(101) surface of α-cristobalite SiO$_{2}$ with 4.9 Q³ silanols/nm², band of the O-H stretch of OH bonded to Hf (the 3rd highest in wavenumber of 3 such; one mode per cell) at the reacting site after the step O-HfCl(OH)2* + H2O → O-Hf(OH)3* + HCl (earlier: HfCl4 binds at O-H and loses Cl as HCl, then H2O replaces the grafted group's Cl with OH, releasing HCl (twice)), 1.6 nm² cell by r²SCAN+rVV10 (remark: not checked against measurements; the product may have lower forms) → integrated IR absorption intensity per cell, polarised along the surface normal 21 km/mol